{"compound": "tetragonal MgFe3Cr8O16", "space_group": "P-4m2, #115", "method": "DFT-r2SCAN", "magnetic moment [μB per atom]": 0.43}
{"compound": "tetragonal MnCoNi6", "space_group": "P4/mmm, #123", "system": "under biaxial strain of -1.6% in the (001) plane", "method": "DFT-PBEsol", "magnetic moment [μB per atom]": 1.12}
{"compound": "FeCoB", "space_group": "Ima2", "system": "-3% biaxial strain in the (001) plane", "method": "DFT-PBE", "magnetic moment [μB per atom]": 0.99}
{"compound": "tetragonal HfVO4", "space_group": "P-421m, #113", "method": "DFT-PBEsol", "magnetic moment [μB per atom]": 0.17}
{"compound": "tetragonal Ca2ZrMnBi4", "space_group": "P-4m2, #115", "method": "DFT-PBEsol", "magnetic moment [μB per atom]": 0.36}
{"compound": "orthorhombic FeCoMnNi", "space_group": "Pmmm, #47", "system": "+1% [100] uniaxial strain", "method": "revTPSS", "magnetic moment [μB per atom]": 1.18, "measured": "unstrained FeCoMnNi (fcc, Fm-3m): saturation moment per atom = 0.19 μB (as-cast, not at 0 K)"}
{"compound": "monoclinic HfV3O8", "space_group": "C2/m, #12", "method": "DFT-PBEsol", "magnetic moment [μB per atom]": 0.25}
{"compound": "tetragonal CeTi2Sn2Sb", "space_group": "P4mm, #99", "method": "DFT-PBE", "magnetic moment [μB per atom]": 0.13}
{"compound": "FeCoB2", "space_group": "P21/m", "system": "+1% uniaxial strain along [100]", "method": "DFT-PBE", "magnetic moment [μB per atom]": 0.26}
{"compound": "stannite-type CFTSe", "method": "DFT (LDA)", "magnetic moment [μB per atom]": 0.44}
{"compound": "hexagonal CaNi5", "space_group": "P6/mmm, #191", "method": "DFT-PBE", "magnetic moment [μB per atom]": 0.34}
{"compound": "TiReFeIr", "space_group": "P4mm", "method": "DFT-PBEsol", "magnetic moment [μB per atom]": 0.38}
{"compound": "monoclinic VNb2TaO8", "space_group": "P2/m, #10", "system": "under biaxial strain of -1% in the (100) plane", "method": "PBE+U", "remark": "doubtful: the run may have ended in a false, metastable or unconverged electronic or spin state", "magnetic moment [μB per atom]": 0.23}
{"compound": "nickel oxide", "system": "ultrathin sheet, same cell size and shape as SnO", "method": "DFT-HSE06", "magnetic moment [μB per atom]": 0.00}
{"compound": "orthorhombic vanadyl molybdate", "space_group": "Amm2, #38", "method": "DFT-PBEsol", "magnetic moment [μB per atom]": 0.09}
{"compound": "rhombohedral nickel carbonate", "space_group": "R-3c, #167", "method": "DFT-r2SCAN", "remark": "not the ground state", "magnetic moment [μB per atom]": 0.40}
{"compound": "orthorhombic LiVSeO4", "space_group": "Pnma, #62", "method": "PBE+U", "magnetic moment [μB per atom]": 0.00}
{"compound": "trigonal CoAl2", "space_group": "P-3m1, #164", "method": "DFT-r2SCAN", "magnetic moment [μB per atom]": 0.29}
{"compound": "orthorhombic ordered FeAs0.5Sb0.5", "space_group": "Amm2, #38", "method": "DFT-PBEsol", "magnetic moment [μB per atom]": 0.51}
{"compound": "orthorhombic Ta2CrAg2", "space_group": "Fmmm, #69", "system": "at a pressure of 7.5 GPa", "method": "DFT-r2SCAN", "magnetic moment [μB per atom]": 0.78}
{"compound": "orthorhombic SrMnTiSe4", "space_group": "Imma, #74", "method": "DFT-PBEsol", "magnetic moment [μB per atom]": 0.71}
{"compound": "VMoS2Se2", "space_group": "P-6m2", "system": "at 4.5 GPa", "method": "r²SCAN+rVV10", "magnetic moment [μB per atom]": 0.16}
{"compound": "monoclinic Ba2AsVO6", "space_group": "Pm, #6", "system": "same cell size and shape as Ba2SbVO6", "method": "DFT-HSE06", "remark": "doubtful: the k-mesh, or the interpolation on it, may be too coarse", "magnetic moment [μB per atom]": 0.08}
{"compound": "Cu2CoSnS4", "space_group": "C2", "method": "DFT-PBEsol", "magnetic moment [μB per atom]": 0.00}